First-principles data

Ir in place of one Ni atom 1.4 Å below the Al-terminated NiAl(100) surface by rev-vdW-DF2 (remark: this method missed its lab check on pure metals) → solute segregation energy (zero at the corresponding site 4.3 Å deep, negative where this site is more stable) -0.13 eV
Al3Sc (Pm-3m), Ga on Al's site at the coherent twin boundary on (111), a mirror twin by RPBE on rescaled r²SCAN geometries (VASP) (remark: not checked against measurements) → E_seg at the site nearest the fault plane, negative for binding -0.028 eV